First-principles data

[DFT (r2SCAN)] defect complex of Ge_Zn and H near the interface of amorphous HfO2 on amorphous InGaZn4O7, 2.3 Å from interface 1 on the amorphous InGaZn4O7 side (remark: one site in one model; binding against interstitial H probably comes from the glass's unlike sites, not an attraction; not checked against measurements): hydrogen binding energy with respect to interstitial H 5.8 Å into amorphous InGaZn4O7 (positive = bound), Fermi level in the middle of the amorphous InGaZn4O7 band gap = 0.67 eV